| Compound | Space group | Case | Method | Remark | ω_max(Γ) [cm-1] |
|---|---|---|---|---|---|
| ordered Zr₀.₇₅Ti₀.₂₅O₂ | #215 | - | MACE-MPA-0 (machine-learned potential) | without LO-TO splitting | 707 |
| WPtS3Te | P3m1 | on the lattice of VPtS3Te | r2SCAN+rVV10 | without LO-TO splitting | 344 |